When the (20-21) face of hexagonal MoP is calculated with r2SCAN+rVV10, the specific surface energy is 2.57 J/m^2. We ran r2SCAN on Cu3InO6 (Cmmm) and found that its maximum magnetic moment on an individual atom is 0.92 μ_B, its magnetisation μ_0M is 0.00 T and its energy advantage of parallel spin alignment over the best alternative arrangement is -49 meV per magnetic atom. We ran r2SCAN on HfBe2 (P6/mmm) and found that its magnetization M is 0.00 μ_B/atom. When Mn2Fe5Al (R-3m) is calculated with r2SCAN, the maximum magnetic moment on an individual atom is 3.22 μ_B, the magnetisation μ_0M is 2.26 T, the magnitude of the spin polarization at the Fermi level is 53 % and the energy advantage of parallel spin alignment over the best alternative arrangement is 15 meV per magnetic atom.